First-principles data

When a surface Ti atom (bonded to 8 Si, and to C of the adsorbate; level with the adsorbate-free surface's top heavy atom) beside reacted SiHMe3 (split into C3H9Si (on Si and Ti) and H (on Si and Ti)) on bare TiSi$_2$ (001) substrate (C54 phase) (surface coverage 0.64 nm⁻²) is calculated with r²SCAN ΔSCF on r²SCAN+rVV10 geometries (remark: its lab check passed, but had no case like this; the thin slab distorts; the surface is metastable, as it has a lower form; other products may be lower), the Ti 2p3/2 core-level shift with respect to the substrate line is 0.59 eV, the Ti 2p3/2 initial-state shift vs. the substrate line is 1.03 eV and the final-state (screening) contribution to the Ti 2p3/2 binding energy shift from the substrate line is -0.44 eV.